DD-RSH-CAM gives the point defect Ni_i in α-MoTe2 a distance between Ni and its nearest neighbor Te in the +2 charge state of 2.74 angstrom and a distance between Ni and its nearest neighbor Te in the +1 charge state of 2.51 angstrom.